Ba₃Mg₂Ag₂Au₄ (P3̄m1); r2SCAN meta-GGA; ħω_p 3.61 eV; rms Fermi velocity ⟨v_F²⟩^(1/2) 6.67 ×10⁵ m/s; ρλ 26.6 ×10⁻¹⁶ Ω m²; minimum unscreened plasma frequency 2.79 eV; ħω_p (max) 3.96 eV; ρ0λ along the best axis 21.4 ×10⁻¹⁶ Ω m²